DFT results

BaSrHfS4 (Cmmm)
functional: DFT-PBEsol
remark: doubtful
mean electron effective mass: 0.23 electron masses

CoTeBr (R3m)
functional: r2SCAN+rVV10
mean electron effective mass: 0.76 electron masses